First-principles data

Task: estimate the TPSS result for trigonal SnCs2F6 in #164.
Answer: atomic volume 21 Å^3/atom

Task: estimate the MACE-MPA-0 (machine-learned potential) result for orthorhombic Al2In2PSbAs2 in #35.
Answer: atomic volume 27 Å^3/atom

Task: estimate the r²SCAN result for RbTlO in C2/m.
Answer: atomic volume 26 Å^3/atom

Task: estimate the GGA-PBEsol result for tetragonal PdCo2Ti2 in #127.
Answer: atomic volume 13 Å^3/atom